Computed values

According to PBE+D3(BJ), Bi substituting for Se (next to 3 W) in WMoS3Se (space group P3m1) (25% Bi) (remark: doubtful) has a cell spin magnetic moment of 0.188 μ_B and a maximum site-projected spin moment of 0.084 μ_B.
At the GGA-PBEsol level, rhombohedral CoNiO6Zr2 (space group R3) shows a cell volume per atom of 11.2 Å³/atom.